Calculated properties

Nb2S in P4/nmm
functional: OFR2
density of electronic states g(E) within roughly 0.4 eV on either side of the Fermi level: 0.580 states/eV per atom

NbRu3 in R-3m
functional: WC
density of electronic states g(E) within roughly 0.4 eV on either side of the Fermi level: 1.126 states/eV per atom

Au₃GaIn₂O₆ in C2/m
functional: DFT-PBEsol
density of electronic states g(E) within roughly 0.4 eV on either side of the Fermi level: 0.165 states/eV per atom
G_H: 41.81 GPa
aggregate Young's modulus Y (VRH): 114.5 GPa
Poisson's ratio (Hill): 0.369
longitudinal sound velocity v_l (polycrystalline): 4.495 km/s
transverse wave speed c_T in a polycrystalline solid: 2.046 km/s

GaInO₂ in R3̄m
functional: DFT (LDA)
density of electronic states g(E) within roughly 0.4 eV on either side of the Fermi level: 0.044 states/eV per atom

Ti6Al3C2N in Cm, +2.4% biaxial strain in the (010) plane
functional: OFR2
density of electronic states g(E) within roughly 0.4 eV on either side of the Fermi level: 0.468 states/eV per atom
energy relative to the unstrained structure: 15.26 meV/atom
average of the two in-plane principal stresses (tension taken as positive): 7.549 GPa

Zr2HfNbSe8 in C2/m, +2% biaxial strain in the (100) plane
functional: optPBE-vdW
density of electronic states g(E) within roughly 0.4 eV on either side of the Fermi level: 0.379 states/eV per atom
energy relative to the unstrained structure: 4.256 meV/atom
average of the two in-plane principal stresses (tension taken as positive): 1.336 GPa

Lu3Sc3TaO12 in R3
functional: optB88-vdW
remark: doubtful: the average over energy may be far from the value at the Fermi level itself, and can even change the other way
density of electronic states g(E) within roughly 0.4 eV on either side of the Fermi level: 0.564 states/eV per atom

half-Heusler AuBiCa
functional: WC
density of electronic states g(E) within roughly 0.4 eV on either side of the Fermi level: 0.148 states/eV per atom

Cu₆TaVZn₄ in I4/mmm, +3.6% shear, axes [110] and [001]
functional: MS-B86bl
density of electronic states g(E) within roughly 0.4 eV on either side of the Fermi level: 0.487 states/eV per atom

BC₃Ti₄ in Cm
functional: DFT-PBEsol
density of electronic states g(E) within roughly 0.4 eV on either side of the Fermi level: 0.328 states/eV per atom
Γ-point frequency of the computational cell's topmost phonon branch: 687.8 cm⁻¹

Au₆GaHf₃Zn₂ in Immm, in the Hf₃Rh₆Zn₂Ga lattice
functional: hybrid DFT (HSE06)
density of electronic states g(E) within roughly 0.4 eV on either side of the Fermi level: 0.220 states/eV per atom

Mg2Hg2RhNi in C2
functional: DFT (LDA)
density of electronic states g(E) within roughly 0.4 eV on either side of the Fermi level: 0.424 states/eV per atom
mixing energy relative to Mg₄RhNi and Hg₄RhNi in the I422 structure: -85.71 meV/atom

Rh3Pd3Zn3In2Ga in Cmm2
functional: hybrid DFT (HSE06)
density of electronic states g(E) within roughly 0.4 eV on either side of the Fermi level: 0.264 states/eV per atom

Pt₂SSeTe₂ in Cm
functional: DFT-PBEsol
density of electronic states g(E) within roughly 0.4 eV on either side of the Fermi level: 0.324 states/eV per atom

GeTe₂ in P2₁/c, at p = 6 GPa
functional: DFT (LDA)
density of electronic states g(E) within roughly 0.4 eV on either side of the Fermi level: 0.303 states/eV per atom

C₆Si₃Ta₂Ti in P3m1, +1.2% shear, axes [0001] and [112̄0]
functional: hybrid DFT (HSE06)
density of electronic states g(E) within roughly 0.4 eV on either side of the Fermi level: 0.248 states/eV per atom
energy relative to the unstrained structure: 0.237 meV/atom
shear component of the stress tensor: 0.628 GPa

AgInSSe in Pm
functional: LAK
density of electronic states g(E) within roughly 0.4 eV on either side of the Fermi level: 0.054 states/eV per atom

MgNRh in P4₂/mmc
functional: MS-B86bl
density of electronic states g(E) within roughly 0.4 eV on either side of the Fermi level: 0.362 states/eV per atom

CuH₄Sr in I4/mcm
functional: TASK
density of electronic states g(E) within roughly 0.4 eV on either side of the Fermi level: 0.335 states/eV per atom

Co₂Nb in Immm
functional: DFT (LDA)
density of electronic states g(E) within roughly 0.4 eV on either side of the Fermi level: 1.359 states/eV per atom
spin polarization P close to the Fermi level: -35.57 %
largest atomic spin magnetic moment: 0.822 Bohr magnetons

AuSr₂ in P3̄m1
functional: r2SCAN-L
density of electronic states g(E) within roughly 0.4 eV on either side of the Fermi level: 0.776 states/eV per atom

Pt₂Ta in I4/mmm
functional: DFT-PBEsol
density of electronic states g(E) within roughly 0.4 eV on either side of the Fermi level: 0.398 states/eV per atom
Γ-point frequency of the computational cell's topmost phonon branch: 181.3 cm⁻¹

HfIn₅Pt₄ in C2/m
functional: DFT-PBEsol
density of electronic states g(E) within roughly 0.4 eV on either side of the Fermi level: 0.275 states/eV per atom
G_H: 46.48 GPa
aggregate Young's modulus Y (VRH): 124.8 GPa
Γ-point frequency of the computational cell's topmost phonon branch: 185.0 cm⁻¹
mixing energy relative to Hf₃Pt₂ and In₃Pt₂ in the P3̄m1 structure: -50.21 meV/atom
Poisson's ratio (Hill): 0.343

Ta2MoN3 in R32
functional: DFT-PBEsol
density of electronic states g(E) within roughly 0.4 eV on either side of the Fermi level: 0.362 states/eV per atom
G_H: 217.3 GPa
aggregate Young's modulus Y (VRH): 544.3 GPa
Γ-point frequency of the computational cell's topmost phonon branch: 576.2 cm⁻¹
mixing energy relative to MoN and TaN in the P6̄m2 structure: -2.409 meV/atom
Poisson's ratio (Hill): 0.252

Cd5Se4Te in I4/m
functional: DFT-PBEsol
density of electronic states g(E) within roughly 0.4 eV on either side of the Fermi level: 0.344 states/eV per atom
Γ-point frequency of the computational cell's topmost phonon branch: 157.4 cm⁻¹

S₅Te₃V₃Zr in P3m1
functional: BEEF-vdW
density of electronic states g(E) within roughly 0.4 eV on either side of the Fermi level: 0.717 states/eV per atom
spin polarization P close to the Fermi level: 67.27 %
largest atomic spin magnetic moment: 1.286 Bohr magnetons

V6Mo3ZnW2 in Immm
functional: r2SCAN+SOC
density of electronic states g(E) within roughly 0.4 eV on either side of the Fermi level: 0.770 states/eV per atom

CN₅Nb₆ in P3̄m1
functional: r2SCAN+SOC
density of electronic states g(E) within roughly 0.4 eV on either side of the Fermi level: 0.434 states/eV per atom

Sc₃Se₂Si in Immm
functional: DFT-PBEsol
remark: doubtful: it relaxed to a cell whose proportions differ from the given one's by over 8%
density of electronic states g(E) within roughly 0.4 eV on either side of the Fermi level: 0.353 states/eV per atom

rock-salt PSc in Fm3̄m
functional: vdW-DF3-opt1
density of electronic states g(E) within roughly 0.4 eV on either side of the Fermi level: 0.138 states/eV per atom

cubic perovskite BaNbO₃ in Pm3̄m
functional: TPSS
density of electronic states g(E) within roughly 0.4 eV on either side of the Fermi level: 0.251 states/eV per atom

AlAsIn₃N₂P in Pm
functional: DFT (r2SCAN)
density of electronic states g(E) within roughly 0.4 eV on either side of the Fermi level: 0.089 states/eV per atom
Γ-point frequency of the computational cell's topmost phonon branch: 509.4 cm⁻¹
mixing energy relative to In₄N₂PAs and Al₄N₂PAs in the Pmm2 structure: 26.86 meV/atom